potassium rubidium thallium oxide KRbTl2O2 (Cm) by DFT-PBEsol → bulk modulus 23 GPa
Nb3B4 (Immm), +4.5% shear strain between [010] and [001] by HISS → computed band gap 0.0 eV [measured: unstrained Nb3B4 (Immm): band gap = 0 eV (metallic, no gap)]
CaCu4Zn2 (I4/mmm) by DFT-HSE06 → computed band gap 0.0 eV
molybdenum germanide Mo7Ge (Pm-3) by MACE-MPA-0 (machine-learned potential) → bulk modulus 270 GPa